Calculated properties

We ran DFT (r2SCAN) on intermetallic Y2CuZn3Ga4 in P-4m2, tetragonal and found that its single-crystal elastic constant C11 is 148 GPa, its single-crystal elastic constant C12 is 41.0 GPa, its single-crystal elastic constant C13 is 74.9 GPa, its single-crystal elastic constant C33 is 134 GPa, its single-crystal elastic constant C44 is 49.9 GPa and its single-crystal elastic constant C66 is 48.0 GPa. We ran DFT (r2SCAN) on the tantalum niobium boride TaNbB2 in Amm2, orthorhombic and found that its single-crystal elastic constant C44 is 235 GPa, its single-crystal elastic constant C55 is 208 GPa and its single-crystal elastic constant C66 is 267 GPa. We ran DFT (r2SCAN) on cubic double perovskite Sr2AlNbO6 and found that its single-crystal elastic constant C11 is 320 GPa, its single-crystal elastic constant C12 is 118 GPa and its single-crystal elastic constant C44 is 129 GPa. When the zinc manganese oxide ZnMn2O8 in P-3, trigonal is calculated with r2SCAN+rVV10, the single-crystal elastic constant C15 is 0.3 GPa.